DFT results

According to r2SCAN shifted to the HSE06 gap, LiIn(CN2)2 (Pbcn, no. 60) has a refractive index extrapolated to infinite wavelength of 1.96, an ε_∞ of 3.83, a n at 589 nm of 2.00, a long-wavelength birefringence of 0.677, a double refraction for 589 nm light of 0.734 and a V_d of 29.
According to r2SCAN+rVV10 shifted to the HSE06 gap, C16H18N4Na2O12V2 (P-1, no. 2) has a refractive index extrapolated to infinite wavelength of 1.97, an ε_∞ of 3.88, a n at 589 nm of 2.22, a long-wavelength birefringence of 0.611, a double refraction for 589 nm light of 1.059 and a direct-transition absorption onset at α = 1 × 10⁴ cm⁻¹ of 2.42 eV.
According to r2SCAN+U shifted to the HSE06 gap, AlTiV2O6 (R3, no. 146) has a refractive index extrapolated to infinite wavelength of 2.66, an ε_∞ of 7.09, a n at 589 nm of 2.67, a long-wavelength birefringence of 0.294, a double refraction for 589 nm light of 0.465 and a direct-transition absorption onset at α = 1 × 10⁴ cm⁻¹ of 1.40 eV.
According to r2SCAN+rVV10 shifted to the HSE06 gap, C13H12FNO4 (P-1, no. 2) has a refractive index extrapolated to infinite wavelength of 1.77, an ε_∞ of 3.12, a n at 589 nm of 1.84, a long-wavelength birefringence of 0.516, a double refraction for 589 nm light of 0.638 and a V_d of 13.
According to r2SCAN shifted to the HSE06 gap, K2Er4Cu4S9 (C2/m, no. 12) has a refractive index extrapolated to infinite wavelength of 2.47, an ε_∞ of 6.08, a n at 589 nm of 2.65, a long-wavelength birefringence of 0.106, a double refraction for 589 nm light of 0.153 and a direct-transition absorption onset at α = 1 × 10⁴ cm⁻¹ of 2.94 eV.
According to r2SCAN+rVV10 shifted to the HSE06 gap, CaLaAsTe (R3m, no. 160) has a refractive index extrapolated to infinite wavelength of 2.91, an ε_∞ of 8.45, a n at 589 nm of 3.79, a long-wavelength birefringence of 0.074, a double refraction for 589 nm light of 0.016 and a direct-transition absorption onset at α = 1 × 10⁴ cm⁻¹ of 1.94 eV.
According to r2SCAN+rVV10 shifted to the HSE06 gap, C5H13Cl3N2Zn (P2_1, no. 4) has a refractive index extrapolated to infinite wavelength of 1.63, an ε_∞ of 2.64, a n at 589 nm of 1.64, a long-wavelength birefringence of 0.033, a double refraction for 589 nm light of 0.036 and a V_d of 56.
According to r2SCAN shifted to the HSE06 gap+SOC, BiHP4O12 (P-1, no. 2) has a refractive index extrapolated to infinite wavelength of 1.69, an ε_∞ of 2.87, a n at 589 nm of 1.72, a long-wavelength birefringence of 0.042, a double refraction for 589 nm light of 0.044 and a V_d of 45.